According to G0W0@r²SCAN, Ca2ZnSi3 in Fmmm has an inelastic lifetime τ of 2 eV electrons in the G0W0 approximation of 6.4 fs, a single-shot GW inelastic MFP of excited electrons at 2 eV of 4.3 nm, a single-shot GW inelastic MFP of excited electrons at 5 eV of 0.7 nm, an inelastic lifetime τ of 2 eV holes in the G0W0 approximation of 7.6 fs and an inelastic mean free path (IMFP) of 2 eV holes from G₀W₀ of 3.16 nm. According to G0W0@r²SCAN, Cu3Au-type VPt3 (start: r²SCAN) has an inelastic lifetime τ of 2 eV electrons in the G0W0 approximation of 3.1 fs, a single-shot GW inelastic MFP of excited electrons at 2 eV of 1.1 nm, an inelastic lifetime τ of 2 eV holes in the G0W0 approximation of 4.9 fs, an inelastic mean free path (IMFP) of 2 eV holes from G₀W₀ of 2.1 nm, a single-shot GW inelastic MFP of excited electrons at 5 eV of 1.1 nm and a ratio of majority-spin to minority-spin electron inelastic mean free paths at 2 eV (G0W0) of 3.1. At the G0W0@r²SCAN level, Pd4Au in I4/m (start: r²SCAN) shows an inelastic lifetime τ of 2 eV electrons in the G0W0 approximation of 6.9 fs, a single-shot GW inelastic MFP of excited electrons at 2 eV of 8.9 nm, an inelastic lifetime τ of 2 eV holes in the G0W0 approximation of 1.6 fs, an inelastic mean free path (IMFP) of 2 eV holes from G₀W₀ of 0.5 nm and a single-shot GW inelastic MFP of excited electrons at 5 eV of 2.8 nm. According to G0W0@r²SCAN, W3Ni2N in P4_132 has an inelastic lifetime τ of 2 eV electrons in the G0W0 approximation of 9.5 fs, a single-shot GW inelastic MFP of excited electrons at 2 eV of 1.3 nm, a single-shot GW inelastic MFP of excited electrons at 5 eV of 0.4 nm, an inelastic lifetime τ of 2 eV holes in the G0W0 approximation of 3.5 fs and an inelastic mean free path (IMFP) of 2 eV holes from G₀W₀ of 0.3 nm. At the G0W0@r²SCAN level, L12 Pt3Ag in Pm-3m shows an inelastic lifetime τ of 2 eV electrons in the G0W0 approximation of 5.6 fs, a single-shot GW inelastic MFP of excited electrons at 2 eV of 5.2 nm, a single-shot GW inelastic MFP of excited electrons at 5 eV of 2.9 nm, an inelastic lifetime τ of 2 eV holes in the G0W0 approximation of 2.4 fs and an inelastic mean free path (IMFP) of 2 eV holes from G₀W₀ of 1.1 nm. At the G0W0@r²SCAN level, Zr3GaC in Cmcm shows an inelastic lifetime τ of 2 eV electrons in the G0W0 approximation of 5.4 fs, a single-shot GW inelastic MFP of excited electrons at 2 eV of 1.87 nm, a single-shot GW inelastic MFP of excited electrons at 5 eV of 0.4 nm, an inelastic lifetime τ of 2 eV holes in the G0W0 approximation of 3.9 fs and an inelastic mean free path (IMFP) of 2 eV holes from G₀W₀ of 0.9 nm. According to G0W0@r²SCAN, Nb12GaSn3 in Pmmm has an inelastic lifetime τ of 2 eV electrons in the G0W0 approximation of 7.5 fs, a single-shot GW inelastic MFP of excited electrons at 2 eV of 3.7 nm, a single-shot GW inelastic MFP of excited electrons at 5 eV of 0.5 nm, an inelastic lifetime τ of 2 eV holes in the G0W0 approximation of 3.8 fs and an inelastic mean free path (IMFP) of 2 eV holes from G₀W₀ of 0.8 nm. At the G0W0@r²SCAN level, TiCu2P in I4_1/amd shows an inelastic lifetime τ of 2 eV electrons in the G0W0 approximation of 3.9 fs, a single-shot GW inelastic MFP of excited electrons at 2 eV of 0.9 nm, a single-shot GW inelastic MFP of excited electrons at 5 eV of 0.9 nm, an inelastic lifetime τ of 2 eV holes in the G0W0 approximation of 11.3 fs and an inelastic mean free path (IMFP) of 2 eV holes from G₀W₀ of 2.0 nm. At the G0W0@r²SCAN level, CaAl2Ge2 in P-3m1 shows an inelastic lifetime τ of 2 eV electrons in the G0W0 approximation of 15.7 fs, a single-shot GW inelastic MFP of excited electrons at 2 eV of 10.4 nm, a single-shot GW inelastic MFP of excited electrons at 5 eV of 2.2 nm, an inelastic lifetime τ of 2 eV holes in the G0W0 approximation of 12.0 fs and an inelastic mean free path (IMFP) of 2 eV holes from G₀W₀ of 6.8 nm. According to G0W0@r²SCAN, Zr4TlC3 in R-3m has an inelastic lifetime τ of 2 eV electrons in the G0W0 approximation of 9.2 fs, a single-shot GW inelastic MFP of excited electrons at 2 eV of 4.0 nm, a single-shot GW inelastic MFP of excited electrons at 5 eV of 0.7 nm, an inelastic lifetime τ of 2 eV holes in the G0W0 approximation of 13.5 fs and an inelastic mean free path (IMFP) of 2 eV holes from G₀W₀ of 4.2 nm. According to G0W0@r²SCAN, HfTa2N in P4/nmm has an inelastic lifetime τ of 2 eV electrons in the G0W0 approximation of 6.3 fs, a single-shot GW inelastic MFP of excited electrons at 2 eV of 3.3 nm, a single-shot GW inelastic MFP of excited electrons at 5 eV of 0.7 nm, an inelastic lifetime τ of 2 eV holes in the G0W0 approximation of 3.8 fs and an inelastic mean free path (IMFP) of 2 eV holes from G₀W₀ of 1.14 nm. At the G0W0@r²SCAN level, Co2AsTe2 in P63/mmc shows an inelastic lifetime τ of 2 eV electrons in the G0W0 approximation of 4.5 fs, a single-shot GW inelastic MFP of excited electrons at 2 eV of 1.8 nm, a single-shot GW inelastic MFP of excited electrons at 5 eV of 2.3 nm, an inelastic lifetime τ of 2 eV holes in the G0W0 approximation of 3.1 fs and an inelastic mean free path (IMFP) of 2 eV holes from G₀W₀ of 0.7 nm.